Computed values

r2SCAN+rVV10 gives TiN(100)/Tl2PtCl6(100) (remark: this method failed a lab check: work of separation) a work of separation of 0.52 J m⁻².
r2SCAN+rVV10 predicts that Cu(111)/ReO3(110) (rhenium trioxide structure) has a metal–substrate distance of 1.38 Å.
r2SCAN+rVV10 predicts that Re(0001)/NbIr(101) has a work of separation of 5.50 J m⁻², a shortest nearest-neighbour distance across the interface of 2.70 Å and a contact potential of 0.55 eV.
dielectric-dependent PBE0 gives 1L-WSe2 with an a-Hf0.6Si0.4O2 overlayer (remark: a learned potential made the glass; this method failed its lab check) a calculated insulator band gap of 7.370 eV.
dielectric-dependent PBE0 predicts that 4H-SiC with an a-Al0.8Ba0.2O1.4 overlayer (remark: a learned potential made the glass) has a calculated insulator band gap of 6.930 eV.
HSE06 gives substitutional Sb at the SiO2/Si(110) interface, Si site, abrupt interface model (sheet concentration of 1.59×10¹⁴ atoms/cm²) (remark: a nearly equal site gives another shift; energies inside the oxide are probably several eV too high; an idealized interface; this method failed its lab check) an energy on the substitutional site in the interior of Si relative to the main interface site of -0.01 eV, an energy at the substitutional site in the third Si atomic layer relative to the main interface site of 0.04 eV, a solute energy relative to the main interface site (Si site, second atomic layer on the Si side) of 0.00 eV and an energy at the Si site in bulk SiO2 relative to the main interface site of 5.34 eV.
r2SCAN+rVV10 gives R-3c GaF3(10-14) on P3121 Te(10-10) a work of separation of 0.31 J m⁻², a shortest nearest-neighbour distance across the interface of 2.82 Å and an interface dipole Δ of 2.09 eV.
r2SCAN+rVV10 predicts that Pm-3m KNiF3(100) on I4mm BaSrTi2O6(110) [perovskite (100)] has a work of separation of 2.23 J m⁻², a shortest nearest-neighbour distance across the interface of 1.96 Å and an interface dipole Δ of 1.78 eV.
r2SCAN+rVV10 predicts that Na(110) on Si-ended CoSi(111) (FeSi structure) has a work of separation of 1.59 J m⁻², an interfacial work of adhesion (bounded above by 2γ of the metal) of 0.53 J m⁻², a θ_c of 0 ° and a metal–substrate distance of 1.47 Å.
r2SCAN+rVV10 with HSE06 band edges predicts that ScAl3N4(010) [wurtzite (11-20)] on an InGaN2(010) [wurtzite (10-10)] substrate has a ΔE_v (ScAl3N4 relative to InGaN2) of -0.67 eV and a ΔE_c (ScAl3N4 relative to InGaN2) of 2.77 eV.
r2SCAN+rVV10 gives WS2(0001)/Rb2CaH4(001) a work of separation of 0.25 J m⁻², a shortest nearest-neighbour distance across the interface of 3.24 Å and an interface dipole Δ of 0.72 eV.
r2SCAN+rVV10 gives Os(0001)/CaF2(110) (fluorite structure) a metal–substrate distance of 2.22 Å.
r2SCAN predicts that a crystalline MoAlN2 gate on a-HfO2, interfacial oxygen 2 nm⁻² (remark: a learned potential made the glass; this method failed its lab check) has an effective work function of 4.256 eV.
r2SCAN+rVV10 with HSE06 band edges gives R3c BiFeO3(11-20) on F-43m SiC(110) a ΔE_v (BiFeO3 relative to SiC) of -1.31 eV and a ΔE_c (BiFeO3 relative to SiC) of -0.15 eV.
r2SCAN+rVV10 gives Zr2InN(0001)/BiTaO4(010) (remark: this method failed a lab check: work of separation) a work of separation of 2.91 J m⁻².
r2SCAN+rVV10 gives TaN(10-10) (P-6m2)/Cs2TeCl6(100) a shortest nearest-neighbour distance across the interface of 3.13 Å and an interface dipole Δ of 0.41 eV.
r2SCAN+rVV10 predicts that Cu(111)/hexagonal Si3N4(0001) has a shortest nearest-neighbour distance across the interface of 2.00 Å and an interface dipole Δ of -0.36 eV.
r2SCAN predicts that In0.5Al0.5P on (001) In0.5Ga0.5P with Te substitution for P at the interface (sheet concentration of 0.78×10¹⁴ atoms/cm²) has a segregation energy from bulk In0.5Ga0.5P of 0.07 eV and a segregation energy from bulk In0.5Al0.5P of -0.12 eV.
r2SCAN+rVV10 gives ErMg(110)/AlB2(0001) a work of separation of 4.08 J m⁻², a shortest nearest-neighbour distance across the interface of 2.38 Å and a contact potential of -2.21 eV.
r2SCAN+rVV10 with HSE06 band edges gives the Pb(100)/1L-HfS2 contact (remark: this method failed a lab check: a barrier's change between two contacts, against spectra) an electron injection barrier of 0.259 eV and a hole injection barrier of 1.794 eV.
HSE06 gives ZnGeAs2(110) on an AlInP2(100) [zincblende (110)] substrate (remark: not checked against measurements) a ΔE_v (ZnGeAs2 relative to AlInP2) of 0.72 eV and a ΔE_c (ZnGeAs2 relative to AlInP2) of -0.42 eV.
r2SCAN predicts that Hf2Ga on InP(001) has an interface energy per unit area of -0.29 J m⁻².
r2SCAN+rVV10 with HSE06 band edges gives a Fe3Al2Si4(010) contact on CsPbF3(100) (remark: this method failed a lab check: a barrier's change between two metals on one substrate) a hole injection barrier of 0.65 eV.
r2SCAN with HSE06 band edges predicts that Ga2AsP(001) contacted by Ta2C (remark: this method failed its lab check) has an electron injection barrier of 0.81 eV and a hole injection barrier of 1.00 eV.
r2SCAN+rVV10 with HSE06 band edges gives a Nb(110) contact on Y2SiO5(20-1) (remark: this method failed a lab check: a barrier's change between two metals on one substrate) an electron injection barrier of 2.02 eV and a hole injection barrier of 4.54 eV.
r2SCAN+rVV10 with HSE06 band edges predicts that LaCuO2(01-12) on a Cu2CdGeSe4(001) substrate has a ΔE_v (LaCuO2 relative to Cu2CdGeSe4) of -1.16 eV and a ΔE_c (LaCuO2 relative to Cu2CdGeSe4) of 1.83 eV.
HSE06 with spin–orbit coupling predicts that the CdS0.0625Se0.9375/ZnTe heterojunction grown on GaSb(001) has a ΔE_c (ZnTe relative to CdS0.0625Se0.9375) of 1.350 eV, a ΔE_v (CdS0.0625Se0.9375 relative to ZnTe) of -0.803 eV, a calculated energy gap of CdS0.0625Se0.9375 of 1.412 eV and a calculated energy gap of ZnTe of 1.959 eV.
r2SCAN+rVV10 gives YRh2(100)/La2Sn2O7(100) a shortest nearest-neighbour distance across the interface of 2.16 Å.
r2SCAN predicts that crystalline MoTaN2 on amorphous HfSiO4 with 7 O/nm² between them (remark: a learned potential made the glass; this method failed its lab check) has an effective work function of 5.518 eV.
r2SCAN+rVV10 with HSE06 band edges gives tetragonal ZrO2(100) on an InTaO4(110) substrate a ΔE_v (ZrO2 relative to InTaO4) of 0.41 eV and a ΔE_c (ZrO2 relative to InTaO4) of 0.74 eV.
r2SCAN+rVV10 with HSE06 band edges gives Fm-3m NiSi2(111) on P-3m1 CaZn2As2(0001) (remark: this method failed a lab check: a barrier's change between two metals on one substrate) an electron injection barrier of 1.03 eV and a hole injection barrier of 0.18 eV.
r2SCAN+rVV10 gives orthorhombic SrZrO3(010)/Cu(100) (remark: it rests on a soft mode; an idealized interface; this method failed its lab check) a relaxed-ion inverse interface capacitance of 0.6 m²/F and a relaxed-ion equivalent oxide thickness change ΔEOT of 0.2 Å.